DFT results

cadmium tetraphosphide (CdP4) (space group #14)
functional: HSE06
net spin moment: 0.00 Bohr magnetons per atom

In4AsTe3 (space group #139)
functional: r2SCAN+rVV10
net spin moment: 0.00 Bohr magnetons per atom

Nb12O29 (space group C2/m)
functional: HSE06
remark: the magnetic order is undecided
net spin moment: 0.04 Bohr magnetons per atom

Cd3Se2S (space group Cmc21)
functional: r2SCAN
net spin moment: 0.00 Bohr magnetons per atom

silver sulfide (Ag2S3) (space group #43)
functional: r2SCAN
net spin moment: 0.00 Bohr magnetons per atom

TbTeBr (space group #59)
functional: r2SCAN
remark: 4f moments left out
net spin moment: 0.00 Bohr magnetons per atom

MnSbO4 (space group #14)
functional: r2SCAN
remark: the magnetic order is undecided
net spin moment: 0.67 Bohr magnetons per atom

ordered ZnSe0.25S0.75 (space group #121)
functional: r2SCAN
net spin moment: 0.00 Bohr magnetons per atom